{"compound": "Ba3SnO4", "system": "sheet, +2% uniaxial strain along a shortest lattice vector", "method": "PW91", "remark": "doubtful", "CBM depth below vacuum [eV]": 2.47}
{"compound": "HfSnS2Se2", "system": "sheet, +0.5% uniaxial strain along the shortest lattice vector", "method": "HSEsol", "remark": "doubtful", "CBM depth below vacuum [eV]": 6.16}
{"compound": "BiSb5Te9", "system": "sheet, ΔL/L0 = +2% along the in-plane direction orthogonal to a shortest lattice vector, other dimensions clamped", "method": "PBE", "CBM depth below vacuum [eV]": 4.57}
{"compound": "BiSbTe3", "system": "sheet, +0.8% in-plane biaxial strain", "method": "PBEsol+D3", "CBM depth below vacuum [eV]": 4.43}
{"compound": "TiSSe", "system": "sheet, cell parameters taken from SnSSe", "method": "HSE06+SOC", "remark": "doubtful", "CBM depth below vacuum [eV]": 5.16}
{"compound": "InS", "system": "sheet, +0.5% biaxial strain in its plane", "method": "HSE06@PBE", "CBM depth below vacuum [eV]": 3.47}
{"compound": "ordered MoSe0.5S1.5", "system": "sheet, -0.8% in-plane biaxial strain", "method": "PBEsol", "CBM depth below vacuum [eV]": 4.09}
{"compound": "WCrO6", "system": "sheet", "method": "PBE", "remark": "doubtful", "CBM depth below vacuum [eV]": 7.95}
{"compound": "ordered MoSe1.75S0.25", "system": "sheet, +1% in-plane biaxial strain", "method": "PBEsol", "remark": "doubtful", "CBM depth below vacuum [eV]": 3.89}
{"compound": "GeBiSbTe4", "system": "sheet", "method": "LAK", "remark": "doubtful", "CBM depth below vacuum [eV]": 4.13}
{"compound": "HfSSe", "system": "sheet, cell parameters taken from PtSSe", "method": "HSE06", "CBM depth below vacuum [eV]": 4.82}
{"compound": "WSe2", "system": "sheet, on the lattice of WS2", "method": "PBE0@PBE", "CBM depth below vacuum [eV]": 2.96}